Simulation summary

The S$_\text{Te}$ defect in ordered Mg$_{0.5}$Cd$_{0.5}$Te (space group P-4m2) (substituted fraction x = 1/16) was studied in LDA (remark: doubtful: it includes the strain energy of another functional's geometry), where its energy of substitution equals -0.7 eV. A (001) slab of TiHf$_2$N$_3$ (space group Immm) (film thickness 9.4 Å) was studied in PBEsol, where its average nearest-neighbor distance equals 2.129 Å, its vertical distance between the film's topmost and bottommost nuclei equals 7.615 Å and its min. internuclear distance equals 2.058 Å. Pt$_3$W (space group I4/mmm) was studied in PBE, where its electronic density of states near the Fermi level (within about 0.4 eV) equals 0.690 states/eV per atom. Within PBE, a neutral Sb vacancy (next to 4 In) in In3Ga2As3Sb2 (space group Cm) (30-atom cell) (remark: doubtful: the moment doesn't fit the electron count, so bands are partly filled on this k-mesh) is found to have a M$_{tot}$ per cell of 0.667 Bohr magnetons and a maximum site-projected spin moment of 0.060 Bohr magnetons. A (001) slab of Ga$_2$Hf (space group I4$_1$/amd) (film thickness 18.9 Å) was studied in vdW-DF-C09, where its electronic density of states near the Fermi level (within about 0.2 eV) equals 0.303 states/eV per atom. Within PET-OMAD-S (machine-learned potential), the V$_\text{Sn}$ (q = 0) defect in SnAgSe$_2$ (space group R-3m) (28-atom supercell, elemental reference states) is found to have an E$_f$ of 1.2 eV. Measurements on bulk Ta2O5 (phase not stated) find a band gap of 4.2 eV (300 K). The (010) surface of Ta2O5 (space group Cmmm) (19.7 Å film) was studied in BLYP, where its calculated energy band gap equals 0.9 eV. A (100) slab of orthorhombic NiGe (film thickness 10.8 Å) was studied in SevenNet-0 (machine-learned potential), where its surface energy γ equals 1.4 J m-2.